Simulation summary

C₁₈H₁₆BrS₈ [P1̄, no. 2] was studied in r2SCAN+rVV10, where its spectral width of the hyperbolic regime equals 0.24 eV and its average interband ε₂ between 800 and 2500 nm equals 0.29. TiYAsO [P4/nmm, no. 129] was studied in DFT (r2SCAN), where its compression modulus equals 94 GPa. Al₁₁NiLa [C2/m, no. 12] was studied in DFT (r2SCAN), where its spectral width of the hyperbolic regime equals 0.00 eV and its average interband ε₂ between 800 and 2500 nm equals 86. Within DFT (r2SCAN), Ni₄Hf₂ScSi₄ [Immm, no. 71] is found to have an Im ε_inter at ħω = 0.5 eV of 31, an Im ε_inter at ħω = 0.75 eV of 25, an Im ε_inter at ħω = 1 eV of 22, an Im ε_inter at ħω = 1.25 eV of 24, an Im ε_inter at ħω = 1.5 eV of 22 and an Im ε_inter at ħω = 2 eV of 20. Within DFT (r2SCAN), In₃AuBa₄ [P4/mmm, no. 123] is found to have a heat of formation of -0.57 eV/atom. Within DFT (r2SCAN), AgBa₃SbO₆ [R3̄c, no. 167] is found to have a compression modulus of 95 GPa. Os₂CeSi₂ [I4/mmm, no. 139] was studied in DFT (r2SCAN), where its C11 equals 275 GPa, its C12 equals 114 GPa, its C13 equals 98.3 GPa, its C33 equals 224 GPa, its C44 equals 92.3 GPa and its C66 equals 126 GPa. Ti₂Cu₂La₂Ba₂O₁₁ [P4/mmm, no. 123] was studied in r2SCAN+U, where its magnitude of e²qQ/h at the Cu site equals 61.4 MHz, its maximum copper nuclear quadrupole resonance (NQR) frequency equals 30.7 MHz, its V_zz at the Ti nucleus equals -4.05 ×10²¹ V/m², its asymmetry parameter of the electric field gradient at Ti equals 0.00, its magnitude of e²qQ/h at the Ti site equals 24.2 MHz and its maximum titanium nuclear quadrupole resonance (NQR) frequency equals 5.19 MHz.